First-principles data

Al7PAs6 (space group R3) / r²SCAN+D3(BJ) / hole mass (harmonic mean over directions) 0.286 m_e
ScInAg2F6 (space group Fm-3m) / r2SCAN meta-GGA (remark: doubtful: the gap is so narrow that the bands may be inverted) / hole mass (harmonic mean over directions) 1.466 m_e
AlTlH4 (space group I4/mcm), +1.5% equibiaxial strain in (001) / GLLB-SC / hole mass (harmonic mean over directions) 0.475 m_e
LaSbSc2O6 (space group R32) / r2SCAN meta-GGA / hole mass (harmonic mean over directions) 1.682 m_e
SnGeSSe, 2D form, uniaxial strain ε_xx = +1%, x ∥ shortest lattice vector / WC / hole mass (harmonic mean over directions) 0.189 m_e
brannerite-type ZnV2O6 (space group C2/m) / DFT-LDA / hole mass (harmonic mean over directions) 1.132 m_e
Al3PAs2 (space group Imm2) / DFT (PBE) / hole mass (harmonic mean over directions) 0.268 m_e / shear modulus (Hill average) 42.15 GPa / Young's modulus (Hill average) 105.9 GPa / Poisson's ratio (Hill average) 0.256 / Vickers hardness (empirical estimate) 6.365 GPa
boron nitride (space group P6_3/mmc), -0.5% equibiaxial strain in (0001) / GLLB-SC (remark: doubtful) / hole mass (harmonic mean over directions) 1.653 m_e
ZrHfPb2O6 (space group P4mm) / DFT (PBEsol) / hole mass (harmonic mean over directions) 0.560 m_e
arsenic tritelluride (space group C2/m) / r²SCAN+rVV10 (remark: doubtful) / hole mass (harmonic mean over directions) 0.175 m_e; vs experimental value: hole mass = 0.5 m_e
GaB5N6 (space group P-62m), -1.6% equibiaxial strain in (11-20) / GFN1-xTB (tight binding) (remark: doubtful: it relaxed to a cell whose proportions differ from the given one's by over 8%) / hole mass (harmonic mean over directions) 1.245 m_e / energy relative to the unstrained cell 4.742 meV/atom / mean in-plane stress, positive in tension -4.576 GPa
Zn5Mg3O8 (space group Pm), [001]–[010] shear strain: +0.75% / DFT (PBE) (remark: doubtful: the differences between the cells may be largely numerical noise or rounding) / hole mass (harmonic mean over directions) 0.764 m_e
SnSi5 (space group Imm2), under 1.5 GPa pressure / DFT (PBE) (remark: doubtful: the gap is so narrow that the bands may be inverted) / hole mass (harmonic mean over directions) 0.197 m_e
Nowotny–Juza lithium zinc phosphide / WC / hole mass (harmonic mean over directions) 0.218 m_e
Cd3HgS4 (space group P3m1), cell parameters taken from HgZn3S4 / DFT-LDA / hole mass (harmonic mean over directions) 0.225 m_e
Cd5PbS3Se3 (space group Cm) / optB88-vdW (remark: doubtful) / hole mass (harmonic mean over directions) 0.826 m_e
MgCd3S2Se2 (space group Cmm2) / DFT (PBEsol) / hole mass (harmonic mean over directions) 0.312 m_e / shear modulus (Hill average) 16.24 GPa / Young's modulus (Hill average) 44.38 GPa / Poisson's ratio (Hill average) 0.366 / longitudinal speed of sound in a polycrystal 4.046 km/s
matlockite-type BaFI, ε = -2.25% along [110], all other strain components zero / DFT (PBE) (remark: doubtful) / hole mass (harmonic mean over directions) 0.968 m_e
SnZrSSe3 (space group P3m1), -2.4% equibiaxial strain in (0001) / DFT (PBEsol) / hole mass (harmonic mean over directions) 0.453 m_e
GeSe, sheet / DFT-LDA / hole mass (harmonic mean over directions) 0.120 m_e / mean in-plane Young's modulus of the sheet 48.90 N/m
Ca2SnTiO6 (space group P4/mmm) / DFT (PBEsol) (remark: doubtful) / hole mass (harmonic mean over directions) 1.142 m_e
monoclinic zirconium dioxide (space group P2_1/c), -1% equibiaxial strain in (010) / DFT (PBE) (remark: doubtful) / hole mass (harmonic mean over directions) 2.829 m_e
PbGeSeS3 (space group P1), cell parameters taken from SnGeSeS3 / DFT (PBE) / hole mass (harmonic mean over directions) 0.698 m_e
Sc3GaO6 (space group R3), -2% equibiaxial strain in (0001) / rev-vdW-DF2 / hole mass (harmonic mean over directions) 2.270 m_e